Simulation summary

When an O atom (bonded to 1 Ga and 3 Zn; 3.56 Å from the defect) at an O vacancy (charge +2; the missing O was bonded to 1 In, 1 Ga and 1 Zn; nearest metals In at 2.2 Å, Ga at 2.4 Å, Zn at 2.7 Å, Zn at 2.8 Å and In at 3.2 Å) in amorphous InGaZnO4 is calculated with r²SCAN (remark: such values missed their lab check; a learned potential made the glass), the ¹⁷O quadrupole coupling C_Q (eQV_zz/h) is 3.22 MHz and the η_Q is 0.62.